Computed values

(10-10) C14 HfAl2 surface (space group P63/mmc), 13.6 Å thick film
functional: DFT (PBE)
mean distance to the closest neighbouring atom: 2.736 Å
vertical distance between the film's topmost and bottommost nuclei: 12.63 Å
closest atom–atom distance: 2.477 Å

Ti4Pt4Ge3Si (space group Amm2), Hf_{Ti} (site 2 of 3), 1/8 substitution
functional: optB88-vdW
calculated widest DOS gap near the Fermi level EF: 0.901 eV
calculated energy gap between occupied and unoccupied states: 0.901 eV

MoSeTe (space group Cm), 2D sheet, 1-layer-thick film
functional: DFT (LDA)
remark: doubtful
IP: 5.08 eV

(11-20) ordered Ga0.2Al0.8P surface (space group R3m), 5.8 Å thick film
functional: DFT (PBE)
calculated minimum vertical band gap: 0.520 eV